rhombohedral GaNi8Hf3 (space group R3m, rhombohedral) | DFT-r2SCAN | electron occupation of the 5d subshell per hafnium atom 3.2 | band center ε_5d − EF of occupied Hf states -2.97 eV | electron occupation of the 3d subshell per nickel atom 8.8 | band center ε_3d − EF of occupied Ni states -2.24 eV | electron occupation of the 4s subshell per gallium atom 1.3 | band center ε_4s − EF of occupied Ga states -7.26 eV
monoclinic Nd4S3Br6 (space group C2/c, monoclinic) | r2SCAN+rVV10 | electron occupation of the 5d subshell per neodymium atom 1.7 | electron occupation of the 3p subshell per sulfur atom 4.7 | normalized first moment of the occupied S 3p projected density of states about the VBM -1.37 eV | electron occupation of the 4p subshell per bromine atom 5.4 | normalized first moment of the occupied Br 4p projected density of states about the VBM -2.22 eV
Rh3Bi2As (space group Cmc21) | DFT-r2SCAN | electron occupation of the 4d subshell per rhodium atom 8.4 | band center ε_4d − EF of occupied Rh states -2.58 eV | electron occupation of the 6s subshell per bismuth atom 1.8 | band center ε_6s − EF of occupied Bi states -11.29 eV | electron occupation of the 6p subshell per bismuth atom 3.0 | band center ε_6p − EF of occupied Bi states -3.57 eV
monoclinic NbMnS4 (space group P2/m, monoclinic) | r2SCAN+rVV10 | electron occupation of the 3d subshell per manganese atom 5.3 | band center ε_3d − EF of occupied Mn states -3.74 eV | electron occupation of the 4d subshell per niobium atom 3.8 | electron occupation of the 3p subshell per sulfur atom 4.5 | band center ε_3p − EF of occupied S states -3.44 eV
C14H11NO3 (space group P21) | r2SCAN+rVV10 | electron occupation of the 2p subshell per carbon atom 2.8 | normalized first moment of the occupied C 2p projected density of states about the VBM -4.10 eV | electron occupation of the 1s subshell per hydrogen atom 0.7 | normalized first moment of the occupied H 1s projected density of states about the VBM -5.11 eV | electron occupation of the 2p subshell per oxygen atom 4.4 | normalized first moment of the occupied O 2p projected density of states about the VBM -3.87 eV
monoclinic PtNi6Fe2 (space group C2/m, monoclinic) | DFT-r2SCAN | electron occupation of the 3d subshell per iron atom 6.6 | band center ε_3d − EF of occupied Fe states -3.53 eV | electron occupation of the 3d subshell per nickel atom 8.8 | band center ε_3d − EF of occupied Ni states -2.28 eV | electron occupation of the 5d subshell per platinum atom 9.1 | band center ε_5d − EF of occupied Pt states -4.19 eV
monoclinic BiSrF7 (space group P2_1/m, monoclinic) | DFT-r2SCAN | electron occupation of the 6s subshell per bismuth atom 0.9 | normalized first moment of the occupied Bi 6s projected density of states about the VBM -8.00 eV | electron occupation of the 6p subshell per bismuth atom 0.8 | normalized first moment of the occupied Bi 6p projected density of states about the VBM -3.62 eV | electron occupation of the 2p subshell per fluorine atom 5.6 | normalized first moment of the occupied F 2p projected density of states about the VBM -1.46 eV
monoclinic Co2YLaGe2C (space group Cm, monoclinic) | DFT-r2SCAN | electron occupation of the 4s subshell per germanium atom 1.4 | band center ε_4s − EF of occupied Ge states -8.96 eV | electron occupation of the 4p subshell per germanium atom 3.0 | band center ε_4p − EF of occupied Ge states -3.00 eV | electron occupation of the 2p subshell per carbon atom 3.2 | band center ε_2p − EF of occupied C states -4.06 eV
Sr6SnGe2 (space group Immm) | DFT-r2SCAN | electron occupation of the 5s subshell per tin atom 1.8 | band center ε_5s − EF of occupied Sn states -6.81 eV | electron occupation of the 5p subshell per tin atom 4.1 | band center ε_5p − EF of occupied Sn states -1.47 eV | electron occupation of the 4s subshell per germanium atom 1.7 | band center ε_4s − EF of occupied Ge states -7.74 eV
orthorhombic TlTiO5P (space group Pnna, orthorhombic) | DFT-r2SCAN | electron occupation of the 6s subshell per thallium atom 1.9 | normalized first moment of the occupied Tl 6s projected density of states about the VBM -2.63 eV | electron occupation of the 6p subshell per thallium atom 0.5 | normalized first moment of the occupied Tl 6p projected density of states about the VBM -3.43 eV | electron occupation of the 3d subshell per titanium atom 1.9 | normalized first moment of the occupied Ti 3d projected density of states about the VBM -3.67 eV
monoclinic C4H8N2OS (space group P2_1/c, monoclinic) | r2SCAN+rVV10 | electron occupation of the 2p subshell per carbon atom 2.6 | normalized first moment of the occupied C 2p projected density of states about the VBM -5.30 eV | electron occupation of the 1s subshell per hydrogen atom 0.6 | normalized first moment of the occupied H 1s projected density of states about the VBM -6.09 eV | electron occupation of the 2p subshell per oxygen atom 4.6 | normalized first moment of the occupied O 2p projected density of states about the VBM -3.97 eV
trigonal LaSrKCl6 (space group P-31c, trigonal) | r2SCAN+rVV10 | electron occupation of the 3p subshell per potassium atom 6.0 | normalized first moment of the occupied K 3p projected density of states about the VBM -10.79 eV | electron occupation of the 5d subshell per lanthanum atom 1.5 | electron occupation of the 4f subshell per lanthanum atom 0.2 | normalized first moment of the occupied La 4f projected density of states about the VBM -0.55 eV | electron occupation of the 3p subshell per chlorine atom 5.6
monoclinic PaCe2Cs3Se6 (space group C2/m, monoclinic) | r2SCAN+rVV10 | electron occupation of the 5f subshell per protactinium atom 1.9 | band center ε_5f − EF of occupied Pa states -1.18 eV | electron occupation of the 4p subshell per selenium atom 4.8 | band center ε_4p − EF of occupied Se states -3.66 eV
Rb2NaTlCl6 (space group P21/c) | r2SCAN+rVV10 | electron occupation of the 4p subshell per rubidium atom 6.0 | normalized first moment of the occupied Rb 4p projected density of states about the VBM -8.15 eV | electron occupation of the 6s subshell per thallium atom 1.0 | normalized first moment of the occupied Tl 6s projected density of states about the VBM -5.48 eV | electron occupation of the 6p subshell per thallium atom 1.3 | electron occupation of the 3p subshell per chlorine atom 5.6
rhombohedral AuNi3Sc4 (space group R-3m, rhombohedral) | DFT-r2SCAN | electron occupation of the 3d subshell per scandium atom 1.9 | band center ε_3d − EF of occupied Sc states -2.18 eV | electron occupation of the 3d subshell per nickel atom 8.9 | band center ε_3d − EF of occupied Ni states -2.01 eV | electron occupation of the 5d subshell per gold atom 9.5 | band center ε_5d − EF of occupied Au states -5.61 eV
rhombohedral Pt2Pd7Ba3 (space group R-3m, rhombohedral) | DFT-r2SCAN | electron occupation of the 5p subshell per barium atom 6.0 | band center ε_5p − EF of occupied Ba states -13.21 eV | electron occupation of the 4d subshell per palladium atom 9.4 | band center ε_4d − EF of occupied Pd states -2.49 eV | electron occupation of the 5d subshell per platinum atom 9.1 | band center ε_5d − EF of occupied Pt states -2.47 eV
LuNi7O12 (space group Im-3) | r2SCAN+U | electron occupation of the 5d subshell per lutetium atom 1.1 | band center ε_5d − EF of occupied Lu states -3.85 eV | electron occupation of the 4f subshell per lutetium atom 14 | band center ε_4f − EF of occupied Lu states -3.36 eV | electron occupation of the 3d subshell per nickel atom 8.0 | band center ε_3d − EF of occupied Ni states -4.00 eV
hexagonal CdK6Te4 (space group P6_3mc, hexagonal) | r2SCAN+rVV10 | electron occupation of the 5p subshell per tellurium atom 5.3 | normalized first moment of the occupied Te 5p projected density of states about the VBM -0.89 eV
orthorhombic AlZnFe4 (space group Cmcm, orthorhombic) | DFT-r2SCAN | electron occupation of the 3d subshell per iron atom 6.8 | band center ε_3d − EF of occupied Fe states -2.54 eV | electron occupation of the 3d subshell per zinc atom 9.9 | band center ε_3d − EF of occupied Zn states -7.63 eV | electron occupation of the 3p subshell per aluminum atom 2.9 | band center ε_3p − EF of occupied Al states -3.79 eV
tetragonal FeW4V5 (space group P4/mmm, tetragonal) | DFT-r2SCAN | electron occupation of the 3d subshell per vanadium atom 3.9 | band center ε_3d − EF of occupied V states -1.78 eV | electron occupation of the 5d subshell per tungsten atom 5.1 | band center ε_5d − EF of occupied W states -2.29 eV | electron occupation of the 3d subshell per iron atom 6.7 | band center ε_3d − EF of occupied Fe states -2.75 eV
monoclinic Ti5YSr4O15 (space group C2/m, monoclinic) | r2SCAN+U | electron occupation of the 4d subshell per yttrium atom 1.0 | band center ε_4d − EF of occupied Y states -5.75 eV | electron occupation of the 3d subshell per titanium atom 2.0 | band center ε_3d − EF of occupied Ti states -6.15 eV | electron occupation of the 2p subshell per oxygen atom 5.1 | band center ε_2p − EF of occupied O states -5.33 eV
hexagonal SrBaAs2 (space group P-62m, hexagonal) | r2SCAN+rVV10 | electron occupation of the 5p subshell per barium atom 6.0 | normalized first moment of the occupied Ba 5p projected density of states about the VBM -12.97 eV | electron occupation of the 4s subshell per arsenic atom 1.8 | normalized first moment of the occupied As 4s projected density of states about the VBM -9.65 eV | electron occupation of the 4p subshell per arsenic atom 4.5 | normalized first moment of the occupied As 4p projected density of states about the VBM -1.64 eV
TaVMn2Ir2Al2 (space group P-4m2) | DFT-r2SCAN | electron occupation of the 5d subshell per iridium atom 8.0 | band center ε_5d − EF of occupied Ir states -4.10 eV | electron occupation of the 3p subshell per aluminum atom 2.5 | band center ε_3p − EF of occupied Al states -4.05 eV
trigonal PtCo2La6 (space group P-31m, trigonal) | r2SCAN+rVV10 | electron occupation of the 5d subshell per lanthanum atom 2.2 | band center ε_5d − EF of occupied La states -1.68 eV | electron occupation of the 4f subshell per lanthanum atom 0.2 | band center ε_4f − EF of occupied La states -1.67 eV | electron occupation of the 3d subshell per cobalt atom 8.0 | band center ε_3d − EF of occupied Co states -1.75 eV